DFT results

GaIn3S4, isolated sheet by r2SCAN meta-GGA => hole mass (harmonic mean over directions) 5.450 m_e
Cd3Se2Te2Zn (Cmm2), uniaxial strain ε = +1.5% along [010] by DFT (PBEsol) => hole mass (harmonic mean over directions) 0.148 m_e
Hf3O8Zr (C2/m) by DFT-LDA => hole mass (harmonic mean over directions) 1.880 m_e
Ba3Hf2O9Sn (P4/mmm) by DFT (PBE) (remark: doubtful) => hole mass (harmonic mean over directions) 1.242 m_e
HfPtS4 (P2/m) by DFT-LDA => hole mass (harmonic mean over directions) 0.557 m_e
ScLuF6 (P2/m) by DFT (PBE) (remark: doubtful) => hole mass (harmonic mean over directions) 2.214 m_e
Hf3S8Zr (C2/m), biaxially strained by +3% in the (100) plane by PBE+D3(BJ) => hole mass (harmonic mean over directions) 0.696 m_e, mean in-plane stress, positive in tension 4.522 GPa
NiWO4 (P2/c) by DFT (PBE) (remark: doubtful) => hole mass (harmonic mean over directions) 2.437 m_e
Ag3NaS2 (Ibam), lattice fixed to that of Ag3CuS2 by DFT-LDA => hole mass (harmonic mean over directions) 0.415 m_e
Ge2N2O (Imm2), under uniaxial strain of +3% in the [010] direction, other dimensions fixed by GLLB-SC => hole mass (harmonic mean over directions) 1.487 m_e
w-BN, uniaxial strain ε = +3% along [0001] by DFT (PBE) => hole mass (harmonic mean over directions) 0.688 m_e, energy relative to the unstrained cell 15.55 meV/atom, uniaxial stress, positive in tension 26.67 GPa
InGaPAs (I212121), -1% uniaxial strain along [010] by DFT (PBE) (remark: doubtful: the gap is so narrow that the bands may be inverted) => hole mass (harmonic mean over directions) 0.050 m_e